DFT results

Calculations on a (110)-oriented surface of SnAuCu in I4/mmm (a half layer of Cu termination above AuSn) with r²SCAN yield an E$_{surf}$ of 0.77 J/m^2. Calculations on a (10-10)-oriented surface of hexagonal Pd$_2$Ge in P-62m (Pd termination above Ge, Pd and Pd$_2$Ge) with r²SCAN yield an E$_{surf}$ of 1.39 J/m^2. With r²SCAN, we obtain for the (100) surface of NaMgF3 in Pnma (ending in 2 F over Na) an E$_{surf}$ of 0.82 J/m^2. Calculations on a (001)-oriented surface of ReOF$_4$ in C2/c (F (out of ReF$_2$) termination above O, F, Re, 2 F, F, F, ReF (out of ReF$_2$), F, O, O, F, ReF$_2$, O, F, F, Re, F, 2 F, 2 F, F, Re, F, F, O, ReF$_2$ and F) with r²SCAN+rVV10 yield an E$_{surf}$ of 0.22 J/m^2. Calculations on a (111)-oriented surface of C$_{12}$H$_{24}$MgO$_2$ in P-1 (H (out of H$_6$C$_3$) termination above H, H$_2$C (out of H$_8$C$_5$), H$_6$C$_4$ (out of H$_8$C$_5$), H, H$_5$C$_3$ (out of H$_6$C$_3$) and HO) with r²SCAN+rVV10 yield an E$_{surf}$ of 0.38 J/m^2. With r²SCAN+rVV10, we obtain for a (103)-oriented surface of InBiS$_3$ in Pnma (BiS termination above S, 3 S, InS and BiIn) an E$_{surf}$ of 0.49 J/m^2. Calculations on the (010) surface of K2NaCo(CN)6 in P21/c (ending in N over CN and C) with r²SCAN yield an E$_{surf}$ of 0.28 J/m^2. Calculations on a (100)-oriented surface of La$_2$SiO$_4$Se in Pbcm (Se termination above La) with r²SCAN yield an E$_{surf}$ of 0.70 J/m^2.